Computed values

RPBE predicts that Si_Ni at the CSL interface between NiAl(110) and wurtzite AlN(0001̄) with N termination of the AlN (solute coverage 1 atom per 0.93 nm², 8:11 coincidence cell, 12.4° rotation, AlN strained 3.7% and -2.7%) (remark: not checked against measurements; an idealized interface, with no sites tried inside the AlN) has an energy of the solute at its most stable segregation site minus that on a substitutional site in bulk NiAl of -2.20 eV. RPBE gives tungsten atom replacing nickel at the Σ3 [11̄0](111) symmetric tilt grain boundary in NiAl of CsCl type (1 solute atom per 0.57 nm²) (remark: not checked against measurements) an energy of the solute at its most stable segregation site minus that on a substitutional site in bulk NiAl of -0.33 eV. r2SCAN meta-GGA predicts that the NiAl(110)/O-terminated α-quartz SiO₂(0001) coincidence interface with Cl substituted on Ni sites (substituting for Ni on the interface plane, one solute atom per 1.74 nm², matched at 15:8 surface cells, rotated by 30°, SiO2 strained by 2.9% and 0.8%) (remark: not checked against measurements; an idealized interface, with no sites tried inside the SiO2; the partner has distorted; the solute relaxes over 1 Å off that site) has an E_seg vs. substitutional solute in bulk NiAl (E_seg < 0: segregation favored) of -5.09 eV.